AuNiSn (space group P4/nmm), on the lattice of CuNiSn
functional: DFT-PBEsol
density of states N(E) averaged over approximately EF ± 0.2 eV: 0.544 states/eV per atom
unscreened plasma energy averaged over polarisation directions: 6.910 eV
unscreened plasma energy in the basal plane: 6.825 eV
c-axis Drude plasma frequency: 7.077 eV
ρ × λ (directional average): 7.901 10⁻¹⁶ Ω m²
in-plane ρλ product: 7.655 10⁻¹⁶ Ω m²

HfCaSe3 (space group #2)
functional: DFT-r2SCAN
remark: doubtful
me*: 0.41 m_0

BeH2 (space group I-42d), -1.2% uniaxial strain along [100]
functional: mBJ
theoretical bandgap energy: 6.7 eV

In2ScNaCl6 (space group #146)
functional: GW (G₀W₀@HSE06)
theoretical bandgap energy: 5.9 eV

double perovskite caesium silver antimony bromide (space group #225)
functional: DFT-PBEsol
theoretical Eg (direct): 1.838 eV

GaCuSrN (space group #129)
functional: DFT-PBEsol
remark: doubtful
density of states N(E) averaged over approximately EF ± 0.2 eV: 0.284 states/eV per atom

HfAgCuMgTe4 (space group #82)
functional: DFT-r2SCAN
remark: doubtful
me*: 0.47 m_0

Hg5MgSe4Te2 (space group #157)
functional: PET-OMat-S+D3(BJ) (machine-learned potential)
bulk modulus K: 44 GPa